[r2SCAN with HSE06's shift] a-Al0.56K0.26Y0.18Ox (remark: a learned potential made the glass): calculated optical gap E_opt from Tauc extrapolation = 5.238 eV, refractive index (633 nm) = 1.646
[r2SCAN with HSE06's shift] a-HfZrTaOx (Hf:Zr:Ta = 77:14:9) (remark: a learned potential made the glass): calculated optical gap E_opt from Tauc extrapolation = 5.163 eV, refractive index (633 nm) = 2.105
[r2SCAN with HSE06's shift] a-Ge–Sb–Te–Se (31 at.% Ge, 30 at.% Sb, 14 at.% Te and 25 at.% Se) (remark: a learned potential made the glass; this method failed a lab check: Tauc gap, between like materials): calculated optical gap E_opt from Tauc extrapolation = 0.286 eV
[r2SCAN with HSE06's shift] a-Ge–Sb–Se (19 at.% Ge, 32 at.% Sb and 49 at.% Se) (remark: a learned potential made the glass; this method failed a lab check: Tauc gap, between like materials): calculated optical gap E_opt from Tauc extrapolation = 0.783 eV
[r2SCAN with HSE06's shift] a-Si0.74Ge0.1Al0.08Zn0.08Ox (remark: a learned potential made the glass): calculated optical gap E_opt from Tauc extrapolation = 5.798 eV, refractive index (633 nm) = 1.495
[r2SCAN with HSE06's shift] a-Ge–Sb–Se–S (29 at.% Ge, 27 at.% Sb, 16 at.% Se and 28 at.% S) (remark: a learned potential made the glass; this method failed a lab check: Tauc gap, between like materials): calculated optical gap E_opt from Tauc extrapolation = 0.565 eV
[r2SCAN with HSE06's shift] amorphous Si46Ag13Ge10Te31 (remark: a learned potential made the glass; this method failed a lab check: Tauc gap, between like materials): calculated optical gap E_opt from Tauc extrapolation = 0.385 eV
[r2SCAN with HSE06's shift] amorphous Ge11Sb10Te79 (remark: a learned potential made the glass; this method failed a lab check: Tauc gap, between like materials): calculated optical gap E_opt from Tauc extrapolation = 0.470 eV
[r2SCAN with HSE06's shift] amorphous As38Se37Te25 (remark: a learned potential made the glass; this method failed a lab check: Tauc gap, between like materials): calculated optical gap E_opt from Tauc extrapolation = 1.051 eV
[r2SCAN with HSE06's shift] a-Si-B-O-N (cation ratio Si:B = 65:35, N/(N+O) = 0.38) (remark: a learned potential made the glass): calculated optical gap E_opt from Tauc extrapolation = 5.396 eV, refractive index (633 nm) = 1.675
[r2SCAN with HSE06's shift] a-Sr-B-Si-O-N (cation ratio Sr:B:Si = 36:35:29, N/(N+O) = 0.05) (remark: a learned potential made the glass): calculated optical gap E_opt from Tauc extrapolation = 5.933 eV, refractive index (633 nm) = 1.628
[r2SCAN with HSE06's shift] amorphous aluminum boron oxide (B/(Al+B) = 0.22) (remark: a learned potential made the glass): calculated optical gap E_opt from Tauc extrapolation = 6.010 eV, refractive index (633 nm) = 1.642